{"formula": "RhPdAs", "sg": "No. 129", "case": "uniaxially strained by +0.8% along [100]", "xc": "DFT-PBEsol", "N(E) within ~0.2 eV of E_F [states/eV per atom]": 0.148, "total energy per atom referenced to zero strain [meV/atom]": 0.414, "tension-positive uniaxial stress [GPa]": 1.111}